Computed values

[HSE] BaLaCu4 intermetallic in P6/mmm, hexagonal (remark: without LO-TO splitting): highest phonon wavenumber at q = 0 (without LO–TO splitting) = 151 cm⁻¹